Simulation summary

Compound & Space group & System & Theory & Remark & Result \\
\hline
rhombohedral ordered Hf$_{1.5}$Zr$_{0.5}$C & R$\bar{3}$m, No. 166 & - & OFR2 & - & DOS within ~0.4 eV of E$_{F}$ 0.549 states/eV per atom \\
wurtzite zinc polonide & - & under biaxial strain of +3% in the (0001) plane, other dimensions fixed & DFT (PBEsol) & - & E$_{strain}$ 16.20 meV/atom; average of the two in-plane principal stresses (tension taken as positive) 2.594 GPa \\
monoclinic ordered GaI$_{0.5}$Br$_{0.5}$ & C2/m, No. 12 & - & evGW@r2SCAN & doubtful & calculated minimum direct band gap 1.442 eV \\
cubic Sr$_{2}$CdSeO$_{6}$ & Fm$\bar{3}$m, No. 225 & - & DFT (PBEsol) & - & V/N 13 A^3/atom \\
tetragonal Al$_{4}$P$_{3}$Bi & I$\bar{4}$2m, No. 121 & - & HSE06 hybrid DFT & - & V/N 23 A^3/atom \\
Sr₂CaPBi & No. 123 & - & r2SCAN meta-GGA & - & V/N 36 A^3/atom \\
monoclinic WRe$_{2}$S$_{2}$Se$_{4}$ & Cm, No. 8 & - & r2SCAN+D3(BJ) & - & ΔE$_{f}$ -0.5 eV per atom \\
tetragonal RbGaHf$_{2}$O$_{6}$ & P4/mmm, No. 123 & - & WC & - & calculated minimum direct band gap 1.748 eV \\